DFT results

Q: What does TPSSh give for rhombohedral Ga2B2P3Sb (R3m) (+4.5% biaxial strain in the (0001) plane, other dimensions held)?
A: The computed bandgap is 0.8 eV.

Task: estimate the DSH result for monoclinic NaP3O8 (C2/m).
Answer: computed bandgap 9.4 eV

Q: What does DFT-HSE06 give for orthorhombic CoRh2Ta (Ama2)?
A: The computed bandgap is 0.0 eV.

Task: estimate the GW (G₀W₀@r2SCAN) result for monoclinic SnBaSb2O8 (C2/m).
Answer: computed bandgap 4.2 eV